Computed values

Calculations on MgSc2Br6 [#12] with rVV10 yield a formation energy of -1.8 eV per atom.
Calculations on Ta2CrRu3 [#166] with r2SCAN yield a formation energy of -0.1 eV per atom.
With r2SCAN, we obtain for BaPt4Si4 [#87] a formation energy of -0.9 eV per atom.
Calculations on InGaTe [#156] with MACE-MPA-0 (machine-learned potential) yield a formation energy of -0.2 eV per atom.
Calculations on MoCrC [#156] with PBEsol yield a formation energy of -0.1 eV per atom.
Calculations on BaPbHgO2Br2 [#8] with PBEsol yield a formation energy of -1.5 eV per atom.
Measurements on Cu2O (cuprite, Pn-3m) find a formation enthalpy of -168.6 kJ/mol (298 K). With vdW-DF2, we obtain for Cu2O [P43212] (remark: doubtful: it includes the strain energy of another functional's geometry) a formation energy of -0.4 eV per atom.
With MS-PBEl, we obtain for NiPtLi12 [#10] (remark: doubtful: it includes the strain energy of another functional's geometry) a formation energy of -0.1 eV per atom.
Calculations on SrCaPtAu [#216] with PBEsol yield a formation energy of -0.7 eV per atom.
Calculations on Mg3Pd4Al2 [#164] with HSE06 (remark: doubtful: it includes the strain energy of another functional's geometry) yield a formation energy of -0.9 eV per atom.
With r2SCAN, we obtain for CaMg3O12 [#5] a formation energy of -1.3 eV per atom.
Calculations on Pt3Pd2Ga [#12] with PBEsol yield a formation energy of -0.3 eV per atom.
With r2SCAN+SOC, we obtain for MgTaIrZn [#216] a formation energy of -0.4 eV per atom.
In experiments on CV2 (phase not stated), the formation enthalpy is -35.4 kcal/mol (298 K). Calculations on CV2 [Pbcn] with PBEsol yield a formation energy of -0.6 eV per atom.
With SevenNet-l3i5 (machine-learned potential), we obtain for La4PdPtN4 [#65] a formation energy of -1.2 eV per atom.
Calculations on Lu4Sn3GeO14 [#166] with r2SCAN yield a formation energy of -2.8 eV per atom.
With PBEsol, we obtain for Ti3B4 [Immm] a formation energy of -1.0 eV per atom.
Calculations on ZrSc7Si [Fmm2] with HSE06 yield a formation energy of -0.1 eV per atom.
With vdW-DF-C09, we obtain for Tl2LiAgIBrCl2 [#25] a formation energy of -1.2 eV per atom.
Calculations on Mg2MnPd3 [#164] with HSE06 (remark: not the ground state; doubtful: it includes the strain energy of another functional's geometry) yield a formation energy of -0.8 eV per atom.
Calculations on RuCuAl2 [Fm-3m] with vdW-DF-C09 (remark: doubtful: it includes the strain energy of another functional's geometry) yield a formation energy of -0.4 eV per atom.
Calculations on RuNi2Cu2 [R-3m] with HSE06 (remark: doubtful: it includes the strain energy of another functional's geometry) yield a formation energy of 0.2 eV per atom.
With SCAN+rVV10, we obtain for Al4Zr4TeSe3 [#107] (remark: doubtful: it includes the strain energy of another functional's geometry) a formation energy of -0.4 eV per atom.
With LAK, we obtain for cesium magnesium tribromide [#194] (remark: doubtful: it includes the strain energy of another functional's geometry) a formation energy of -2.0 eV per atom.